Calculated properties

DFT (r2SCAN) run on orthorhombic Mg2Zn3Ga4 [Fmmm] finished: mean Bader charge (Mg) = 1.57 e, mean Bader charge (Zn) = -0.45 e, mean Bader charge (Ga) = -0.44 e
hybrid DFT (HSE06) run on monoclinic SrCoTeO5 [C2/c] finished: sizes of the largest moments within atomic spheres (Co) = 2.50 μB
r2SCAN+U+rVV10 run on monoclinic Ni(NO3)2·2H2O [P2_1/c] finished: quadrupole coupling size (N) = 0.502 MHz, highest NQR line (N) = 0.460 MHz
r2SCAN + SOC run on trigonal NaMnTeO6 [P-31c] finished: magnetic anisotropy constant = 0.032 MJ/m³, magnetic anisotropy energy = 0.022 meV per magnetic atom, spin magnetisation = 0.21 T
r2SCAN+rVV10 run on rhombohedral Rb2TlScBr6 [R-3] finished: computed least direct gap with spin-orbit coupling = 3.13 eV
DFT (r2SCAN) run on tetragonal TaNi14In [P4/mmm] finished: net moment = 0.42 μB/atom
DFT (r2SCAN) run on tetragonal LaCu2GeSi [I4mm] finished: interband ε2 (3 eV) = 14, interband ε2 (5 eV) = 10
DFT (r2SCAN) run on hexagonal U2Co3Si [P6_3/mmc] finished: mean interband ε2 from 800 to 2500 nm = 46
r2SCAN+rVV10 run on rhombohedral Tl2HgPuCl6 [R3] finished: energy of formation = -1.51 eV/atom
r2SCAN+U run on CuSc2B4O10 [P21/c] finished: net moment = 0.00 μB/atom
r2SCAN+U run on cubic RbNi2F6 [Fd-3m] finished: log moment slope with log volume = 0.25, hydrostatic bulk modulus = 64.4 GPa
DFT (r2SCAN) run on monoclinic MgAu2In [P2/m] finished: resistivity times mean free path along worst axis = 11.4 ×10⁻¹⁶ Ω m²